formula & symmetry & system & method & remark & result \\
\hline
Sc$_{4}$RhInGa$_{2}$ & #166 & (10-10) facet, 6.8 Å film & r²SCAN & - & work function 3.57 eV \\
chalcopyrite CuInS2 & I-42d & Se substituting for In, 1 in 8 & r²SCAN & - & lattice constant a 5.534 Å; lattice constant c 11.13 Å; mean distance from the doped site to its 4 nearest neighbours 2.676 Å; change in volume per atom 0.476 % \\
Ru2RhCoAl4 & R-3m & neutral Co vacancy, 32-atom cell & PBEsol & - & density of states within about 0.4 eV of the Fermi level 0.504 states/eV per atom \\
Y$_{2}$FeC$_{2}$ & #12 & (001) facet, 22.5 Å film & PBEsol & - & magnetic moment 0.19 μB/atom \\
La$_{8}$PtGe$_{5}$ & #82 & neutral Ge vacancy (site 2 of 2), 28-atom cell & r²SCAN & - & mean outward shift of the defect site's first shell of neighbours 0.065 Å; largest shift of a host atom 0.224 Å \\
Nb6VAl & Pm-3 & Hf substituting for V, 1 in 4 & HSEsol & - & density of states within about 0.4 eV of the Fermi level 0.764 states/eV per atom \\
Sr$_{2}$IrZn & #160 & Zr substituting for Sr (site 1 of 2), 1 in 14 & r²SCAN & - & density of states within about 0.4 eV of the Fermi level 0.593 states/eV per atom \\
Ta$_{2}$Co$_{2}$Al & #127 & - & OFR2 & - & calculated band gap 0.00 eV \\
Sr$_{2}$Ca$_{6}$Ir & #225 & La substituting for Ca, 1 in 24 & PBEsol & - & density of states within about 0.4 eV of the Fermi level 0.913 states/eV per atom \\
ordered In$_{0.6}$Ga$_{0.4}$As$_{0.6}$Sb$_{0.4}$ & #44 & (010) facet, 4.3 Å film & PET-OMAD-S (machine-learned potential) & - & surface energy 0.44 J/m2 \\
Ca4Y3ScTe8 & R-3m & neutral Ca-on-Te antisite (next to 3 Ca, 1 Sc and 2 Y), 32-atom cell & HISS & - & density of states within about 0.4 eV of the Fermi level 0.382 states/eV per atom \\
AgCu$_{5}$ & #38 & (010) facet, 5.3 Å film & PBEsol & doubtful & density of states within about 0.2 eV of the Fermi level 0.408 states/eV per atom \\